DFT results

DFT (r2SCAN) run on Sr2ZrGeS5 in Cmc2_1 finished: electron mass (along a) = 0.29 m_e, electron mass (along c) = 2.0 m_e, electron mass (along b) = 16 m_e